| crystal | functional | remark | result |
|---|---|---|---|
| Al(N(CH3)2)2I adsorbed on Al-terminated D023-ZrAl3(110) | detailed balance with unit sticking on RPBE//rev-vdW-DF2 | the same calculation in rev-vdW-DF2 missed its lab check on binding energies; some starts fell apart, so it may be short-lived | log₁₀ of the desorption rate coefficient in s⁻¹ at 200 °C 4.9; log₁₀ of the desorption rate coefficient in s⁻¹ at 300 °C 7.6; log₁₀ of the desorption rate coefficient in s⁻¹ at 400 °C 9.4 |
| CCHCHCHCHCC adsorbed on Al/Cu-terminated θ-CuAl2(101) | RPBE//rev-vdW-DF2 | the same calculation in rev-vdW-DF2 missed its lab check | formation energy (reference species: CH₄(g), H₂(g)) 11.89 eV |